[r²SCAN+rVV10 with HSE06 band edges] cubic LaTe(100)/tetragonal SrO2(001) contact (remark: this method failed a lab check: a barrier's change between two metals on one substrate): Schottky barrier to the conduction band = 1.83 eV, Schottky barrier to the valence band = 2.87 eV
[r²SCAN+rVV10 with HSE06 band edges] hexagonal LiPd(10-10)/trigonal La2O3(01-11) contact (remark: this method failed a lab check: a barrier's change between two metals on one substrate): Schottky barrier to the conduction band = 2.52 eV, Schottky barrier to the valence band = 2.76 eV